First-principles data

1. Pb2Sc9N6S2 (P-3m1): PBEsol V/N 15 Å³ per atom
2. K3BiTe3(111) surface (P213, No. 198): r²SCAN+rVV10 surface energy per unit area 0.3 J m⁻²
3. Nb2Mo4PdHg5C4 (R-3m, No. 166): r2SCAN shear modulus 48 GPa, elastic modulus 128 GPa
4. AsTe2 (P-3m1, No. 164): optB86b-vdW net spin moment 0.0 μB/atom